formula & symmetry & case & method & remark & result & experiment \\
\hline
Al3In2ScS3Te6 & - & sheet & GGA-PBEsol & doubtful & work function φ 5.44 eV & - \\
Ni2PdPtSi3Ge & Pm, no. 6 & - & GGA-PBEsol & - & density 8.776 g cm⁻³; average nearest-neighbor distance 2.331 angstrom; lattice parameter a 5.366 angstrom; unit-cell parameter b 3.469 angstrom; lattice parameter c 5.852 angstrom; angle between the a and c axes of the conventional cell 90.27 deg & - \\
InScO3 & C2/m & (100) surface, 5.8 Å film & GGA-PBE & - & E_vac − E_CBM 4.23 eV & - \\
AlAs & - & (110) face, 10.0 Å thick film & HSE06@PBE & - & VBM depth below vacuum 5.74 eV & AlAs (F-43m): ionisation energy 6 eV \\
CdMgO2 & P4/mmm, no. 123 & - & HSE & - & theoretical Eg 1.79 eV & - \\
SiGe11 & P3m1, no. 156 & Si-site In, 1 out of 4 & SevenNet-l3i5 (machine-learned potential) & - & substitution energy 0.40 eV & - \\
In5P3As2 & Cm, no. 8 & In-site Pb (site 3 of 3), 1 out of 15 & r²SCAN & - & lattice parameter a 7.365 angstrom; unit-cell parameter b 21.25 angstrom; lattice parameter c 4.262 angstrom; average distance from the impurity site to the 4 nearest atoms 2.748 angstrom; change in average atomic volume 1.680 % & - \\
CdMgS2 & R3m, no. 160 & (11-20) face, 8.1 Å thick film & PET-OMat-S (machine-learned potential) & - & surface formation energy 0.44 J m⁻² & - \\